crystal; system; functional; Ru-Cl separation at the saddle point (bond formed in the reaction) [angstrom]; Ru–Cl distance at the saddle point, shorter of two bonds broken by the reaction [angstrom]; Ru-Cl interatomic distance at the saddle point, longer of two bonds the reaction breaks [angstrom]; lower bound on the barrier's imaginary frequency along the reaction coordinate at the transition state [cm-1]
Cl-covered Ru(0001) (6.0 Cl atoms per nm² on the terrace); etch step *RuCl + *Cl → RuCl2(g) (the Ru is an adatom, and takes Cl from the terrace), 1.01 nm² cell; r2SCAN+rVV10; 2.54; 2.90; 3.38; 73